DFT results

Zr6GaAl5 in C2/m by DFT (PBEsol) -> density of states within about 0.4 eV of the Fermi energy 0.706 states/eV per atom
Hf5InN6 in C2/m by r2SCAN meta-GGA -> density of states within about 0.4 eV of the Fermi energy 0.235 states/eV per atom